Task: estimate the r2SCAN+D3(BJ) result for H4SnAs2F2 (C2/m).
Answer: lowest optical phonon at the zone centre (negative if imaginary) 45.44 cm⁻¹

Q: What does PBE0 give for the scandium silver sulfide ScAgS2 (P-3m1) (in the ScAgSe2 lattice)?
A: The calculated band gap is 3.12 eV.

Q: What does LDA give for intermetallic SrAu3 (R-3m) (in the SrZn3 lattice)?
A: The calculated band gap is 0.00 eV.

Q: What does PET-OMat-S (machine-learned potential) give for the magnesium yttrium rhodium silicide Mg3Y3RhSi2 (P-62m)?
A: The lowest optical phonon at the zone centre (negative if imaginary) is 110.6 cm⁻¹.

Q: What does MS-PBEl give for intermetallic Ta5Pt (C2/m)?
A: The density of states within about 0.2 eV of the Fermi level is 0.637 states/eV per atom.

Q: What does PBEsol give for Ge2P3SbZn2 (C2) (remark: doubtful)?
A: The static dielectric constant is 16.6.

Q: What does SG4 give for RbICl2 (R-3m)?
A: The volume is 33.7 Å³ per atom.

Q: What does PBEsol give for Nowotny–Juza LiPZn?
A: The lowest optical phonon at the zone centre (negative if imaginary) is 236.0 cm⁻¹, the mean lattice thermal conductivity at 300 K is 10.15 W/(m K) and the mean lattice thermal conductivity at 300 K with a single isotope of each element is 10.38 W/(m K).

Q: What does SG4 give for the tantalum cobalt silicide Ta4CoSi (I422)?
A: The volume is 15.5 Å³ per atom.

Task: estimate the B1WC result for Cl2SSr2 (R-3m).
Answer: calculated smallest direct gap 5.239 eV

Q: What does HSE06 give for the barium scandium copper telluride BaScCuTe3 (P2_1/m)?
A: The calculated smallest direct gap is 0.866 eV.

Q: What does r2SCAN+rVV10 give for intermetallic Zr2NbCo6Sn3 (Immm)?
A: The magnetic moment is 0.58 μB per atom.

Q: What does PET-OMat-S (machine-learned potential) give for B7NP6 (I-4m2)?
A: The volume is 10.9 Å³ per atom.

Task: estimate the rMS-RPBEl result for intermetallic TiPtHg (P4/nmm) (shear strain of +1.2% between the [100] and [001] directions).
Answer: density of states within about 0.2 eV of the Fermi level 0.791 states/eV per atom, energy relative to the unstrained cell 0.209 meV/atom and shear stress 0.339 GPa

Task: estimate the r2SCAN result for intermetallic Hf2PdAu3 (P4mm).
Answer: density of states within about 0.2 eV of the Fermi level 0.248 states/eV per atom, Drude plasma energy (mean over directions) 3.459 eV, Drude plasma energy (in the basal plane) 4.149 eV, Drude plasma energy (along c) 1.211 eV, resistivity times mean free path, ρλ (mean over directions) 25.31 10⁻¹⁶ Ω m² and resistivity times mean free path, ρλ (in the basal plane) 17.65 10⁻¹⁶ Ω m²

Q: What does PET-OMAD-S (machine-learned potential) give for O4PW (Amm2)?
A: The elastic Debye temperature is 404.9 K.